First-principles data

crystal	space group	case	functional	remark	formation enthalpy [eV]
Hf2TaSe3Te3	P3m1	neutral Te vacancy (site 1 of 3), 36-atom cell, from the pure elements	rVV10	-	2.82
tetragonal AgMg2Ca3	P4/mmm, #123	Mg_Ag⁰, 24-atom cell, chemical potentials of the pure elements	DFT-r2SCAN	-	0.56
monoclinic HgC4N2H4Br2	C2/m, #12	Va_H⁰, 26-atom cell, chemical potentials of the pure elements	rVV10	-	2.59
tetragonal Pt5ScP	P4/mmm, #123	Pt_Sc⁰, 28-atom cell, chemical potentials of the pure elements	DFT (LDA)	doubtful: it includes the strain energy of another functional's geometry	5.39
rhombohedral Bi4La8SbTe3	R-3m, #166	Va_Te⁰, 32-atom cell, chemical potentials of the pure elements	DFT-r2SCAN	-	4.68
TlMnSbI6	P312	neutral H interstitial, 27-atom cell, from the pure elements	DFT-PBEsol	-	0.91
tetragonal Pd5CrTe	P4/mmm, #123	Va_Te⁰, 28-atom cell, chemical potentials of the pure elements	DFT-r2SCAN	not the ground state	2.71
ZnCr2Te4	Fd-3m	neutral Zn vacancy, 28-atom cell, from the pure elements	DFT (LDA)	doubtful: it includes the strain energy of another functional's geometry	1.00
tetragonal Pt2La2Ca	P4/mbm, #127	Va_Pt⁰, 30-atom cell, chemical potentials of the pure elements	MACE-MPA-0 (machine-learned potential)	-	2.57
ZrAsS	C2/m	neutral S vacancy, 30-atom cell, from the pure elements	r2SCAN+SOC	doubtful: it includes the strain energy of another functional's geometry	3.20
orthorhombic CuAu	Pmma, #51	Va_Cu⁰, in the copper-rich limit, using a cell of 32 atoms	DFT-HSE06	doubtful: it includes the strain energy of another functional's geometry	0.68
Zr4CoCu3	Pmm2	neutral Zr-on-Co antisite, 32-atom cell, from the pure elements	DFT (LDA)	doubtful: it includes the strain energy of another functional's geometry	1.14
monoclinic Al5Cu3Ir2	C2/m, #12	Al_Ir⁰, 30-atom cell, chemical potentials of the pure elements	DFT (LDA)	doubtful: it includes the strain energy of another functional's geometry	1.55
monoclinic Cu12Ca	C2/m, #12	Va_Cu⁰ (site 3 of 3), in the calcium-rich limit, using a cell of 26 atoms	DFT-PBEsol	-	1.09
rhombohedral AlRh3La2	R-3m, #166	H_i⁰, 24-atom cell, chemical potentials of the pure elements	MACE-MPA-0 (machine-learned potential)	-	-0.22
Mg2ZnN2	C2/m	neutral Cu interstitial, 40-atom cell, from the pure elements	DFT-PBEsol	-	1.85
triclinic AuSbS2	P-1, #2	Va_S⁰ (site 2 of 2), 32-atom cell, chemical potentials of the pure elements	r2SCAN+D3(BJ)-ATM	-	1.65
tetragonal SnAuSb2	I-42d, #122	Va_Sb⁰, 32-atom cell, chemical potentials of the pure elements	DFT-r2SCAN	-	1.79
trigonal HfTiCrN3	P3m1, #156	Va_Hf⁰, 24-atom cell, chemical potentials of the pure elements	DFT-PBEsol	not the ground state	2.81
hexagonal GaIn2Mg6	P-62m, #189	C_i⁰, 27-atom cell, chemical potentials of the pure elements	optPBE-vdW	doubtful: it includes the strain energy of another functional's geometry	1.78
La2HfRh4Ge3	P-4m2	neutral Hf interstitial, 30-atom cell, from the pure elements	DFT-HSE06	doubtful: it includes the strain energy of another functional's geometry	3.11
rhombohedral BiRh2MgO6	R3, #146	Va_O⁰ (3-fold site), 40-atom cell, chemical potentials of the pure elements	DFT (LDA)	doubtful: it includes the strain energy of another functional's geometry	3.77
tetragonal TiHf4CN4	I4/m, #87	Va_N⁰, 30-atom cell, chemical potentials of the pure elements	r2SCAN+SOC	doubtful: it includes the strain energy of another functional's geometry	3.55
cubic Ni3CaO4	Pm-3n, #223	Va_Ca⁰, 32-atom cell, chemical potentials of the pure elements	DFT-r2SCAN	-	6.56